First-principles data

* HfO2/SiO2 on a (001)-oriented silicon substrate, Si atom (bonded to 1 H at 1.47 Å, 2 O at 1.62 to 1.63 Å and 1 Si at 2.39 Å; bonded to the added H; 0.1 Å into the amorphous SiO2 from the Si/SiO2 interface at the channel's upper face) at interstitial H (charge +1; 1.3 Å into the amorphous SiO2 from the Si/SiO2 interface at the channel's upper face) in a stack: PBEsol ΔSCF on HSE06 geometries (remark: atoms' shifts narrowly missed their lab check; one small model of the interface; the frozen core made Si's shifts 12% too large in test molecules; includes this model's interface dipole) ΔBE(Si 2p) vs. the interior mean of defect-free Si 1.80 eV, initial-state (IS) core-level shift ΔE_IS of Si 2p, with the mean binding energy inside the defect-free silicon taken as zero 1.05 eV, final-state contribution to the Si 2p core-level shift relative to the mean line inside defect-free Si 0.75 eV